- orthorhombic CoFeLu (Imma, no. 74), transition: Curie: r2SCAN linear response, Monte Carlo Curie temperature from linear response 1239 K
- orthorhombic PdCoLiF6 (Cmmm, no. 65), transition: Curie: r2SCAN linear response, Monte Carlo Curie temperature from linear response 233 K
- Ni3Fe3O8 (R-3m), transition: Curie: r2SCAN linear response, Monte Carlo Curie temperature from linear response 800 K